First-principles data

Q: What does MACE-MPA-0 (machine-learned potential) give for HfO8TiV2 (Cm, No. 8)?
A: The polycrystalline shear modulus in the Voigt-Reuss-Hill approximation is 49.16 GPa and the Young's modulus (Voigt–Reuss–Hill average) is 131.7 GPa.